Simulation summary

[r2SCAN+rVV10] initially bare α-quartz SiO2(0001), closed by siloxane bridges, after adsorbing 3.5 HBr per nm², 1.44 nm² cell (remark: a rebuilt layer, which a real surface needn't reach; from a provisional projection): ⟨ICOHP⟩ of intact Si–O back bonds, before modification, surface Si sites taking up 1 added Br = -9.13 eV, ⟨ICOHP⟩ of intact Si–O backbonds, after modification, surface Si with 1 added Br = -8.86 eV
[B2GP-PLYP-D3(BJ)//ωB97X-D3(BJ)] gas-phase dissociative electron attachment e⁻ + GeCl3(NHtBu) → GeCl2(NHtBu) + Cl⁻ (remark: not checked against measurements): thermochemical threshold at 0 K = 0.32 eV
[PBEsol on HSE06 geometries] beta-silicon nitride in P63/m, Al(Si) defect, charge 0, spin 1/2, about Cs symmetry, nucleus: N with 2 Si at 1.77 Å and 1 Al at 1.91 Å, with the most spin: a_iso(¹⁴N) = 11.7 MHz, dipolar hyperfine coupling T of ¹⁴N (A∥ = A_iso + 2T) = 21.6 MHz, quadrupolar coupling constant C_Q for nitrogen-14 = 1.81 MHz, Voronoi spin population of the atom = 0.441 electrons
[scalar-relativistic Hartree-Fock] neutral He atom interacting with a neutral Ta atom in vacuum, lowest electronic state found, classical scattering, repulsive part of the potential, vs. center-of-mass energy (remark: not checked against measurements): σ_MT(E = 100 eV) = 1.76 Å², σ_MT(E = 300 eV) = 0.901 Å², σ_MT(E = 1000 eV) = 0.384 Å², σ_MT(E = 3000 eV) = 0.155 Å²